DFT results

Compound, Symmetry, System, Functional, Result
tetragonal ordered In0.2Al0.8Sb, "I-4m2, no. 119", -, r2SCAN, length of lattice vector a 4.421 Å; unit-cell edge length c 31.24 Å; density 4.523 g cm⁻³; average distance from each atom to its closest neighbor 2.693 Å; min. Sb–1NN distance 2.675 Å; distance from antimony to the furthest atom in its first coordination sphere 2.803 Å
monoclinic Sr5N2S2, "C2/m, no. 12", -, r2SCAN, length of lattice vector a 13.97 Å; b lattice parameter 4.914 Å; unit-cell edge length c 8.068 Å; density 3.884 g cm⁻³; average distance from each atom to its closest neighbor 2.651 Å; angle between the a and c axes of the conventional cell 125.1 degrees
monoclinic AsSeCl, "P2_1/m, no. 11", -, r²SCAN+D3(BJ), length of lattice vector a 6.161 Å; b lattice parameter 3.724 Å; unit-cell edge length c 6.437 Å; density 4.258 g cm⁻³; average distance from each atom to its closest neighbor 2.553 Å; angle between the a and c axes of the conventional cell 90.52 degrees
trigonal RuPbTeO6, "P312, no. 149", at 2.5 GPa, HSE06, length of lattice vector a 5.215 Å; unit-cell edge length c 5.320 Å; density 7.049 g cm⁻³; average distance from each atom to its closest neighbor 2.002 Å; min. Pb–1NN distance 2.541 Å; distance from lead to the furthest atom in its first coordination sphere 2.541 Å
orthorhombic ordered CdS0.5Se0.25Te0.25, "Amm2, no. 38", -, r2SCAN, length of lattice vector a 4.329 Å; b lattice parameter 8.654 Å; unit-cell edge length c 12.19 Å; density 5.240 g cm⁻³; average distance from each atom to its closest neighbor 2.605 Å
trigonal Zn3HgMg2O6, "P3m1, no. 156", -, r2SCAN, length of lattice vector a 3.258 Å; unit-cell edge length c 16.41 Å; density 5.957 g cm⁻³; average distance from each atom to its closest neighbor 1.980 Å
BaSrTe2, P4/mmm, at 2 GPa, r2SCAN, length of lattice vector a 4.792 Å; unit-cell edge length c 6.776 Å; density 5.123 g cm⁻³; average distance from each atom to its closest neighbor 3.388 Å; min. Sr–1NN distance 3.388 Å; distance from strontium to the furthest atom in its first coordination sphere 3.389 Å
tetragonal CdSiN2, "I-42d, no. 122", +1.2% biaxial strain in the (001) plane, r2SCAN, length of lattice vector a 4.859 Å; unit-cell edge length c 8.029 Å; density 5.905 g cm⁻³; average distance from each atom to its closest neighbor 1.886 Å; min. Cd–1NN distance 2.295 Å; distance from cadmium to the furthest atom in its first coordination sphere 2.295 Å
tetragonal TiBaLi2O4, "I-42m, no. 121", -, r2SCAN, length of lattice vector a 5.439 Å; unit-cell edge length c 7.185 Å; density 4.110 g cm⁻³; average distance from each atom to its closest neighbor 1.994 Å; min. O–1NN distance 1.826 Å; distance from oxygen to the furthest atom in its first coordination sphere 1.826 Å
tetragonal Zr2Ge, "P4/nmm, no. 129", -, r2SCAN, length of lattice vector a 3.957 Å; unit-cell edge length c 7.728 Å; density 7.002 g cm⁻³; average distance from each atom to its closest neighbor 2.804 Å; mean bond length at the Ge site for 9-fold coordination 2.881 Å
Zn2Hg3Te5, I-4m2, -, r2SCAN, length of lattice vector a 4.504 Å; unit-cell edge length c 32.11 Å; density 6.989 g cm⁻³; average distance from each atom to its closest neighbor 2.735 Å
rhombohedral Al4CdAs4S, "R3m, no. 160", -0.5% biaxial strain in the (10-10) plane, PBEsol, length of lattice vector a 4.030 Å; unit-cell edge length c 49.22 Å; density 3.990 g cm⁻³; average distance from each atom to its closest neighbor 2.424 Å; min. Cd–1NN distance 2.545 Å; distance from cadmium to the furthest atom in its first coordination sphere 2.560 Å
tetragonal CuAgCaSi2, "I-4m2, no. 119", at 3 GPa, r2SCAN, length of lattice vector a 4.098 Å; unit-cell edge length c 10.15 Å; density 5.213 g cm⁻³; average distance from each atom to its closest neighbor 2.531 Å; min. Ca–1NN distance 3.116 Å; distance from calcium to the furthest atom in its first coordination sphere 3.262 Å
monoclinic ordered Ge0.25Si0.75, "Cc, no. 9", +1.5% uniaxial strain along [100], r2SCAN, length of lattice vector a 9.635 Å; b lattice parameter 6.701 Å; unit-cell edge length c 6.759 Å; density 3.404 g cm⁻³; average distance from each atom to its closest neighbor 2.345 Å; min. Si–1NN distance 2.317 Å
rhombohedral ordered Mg0.4Cd0.6Te, "R3m, no. 160", -, r2SCAN, length of lattice vector a 4.615 Å; unit-cell edge length c 56.37 Å; density 4.905 g cm⁻³; average distance from each atom to its closest neighbor 2.816 Å
orthorhombic Ga2VTa, "Amm2, no. 38", +1.6% biaxial strain in the (001) plane, r2SCAN, length of lattice vector a 3.785 Å; b lattice parameter 3.372 Å; unit-cell edge length c 9.768 Å; density 9.891 g cm⁻³; average distance from each atom to its closest neighbor 2.496 Å; min. V–1NN distance 2.565 Å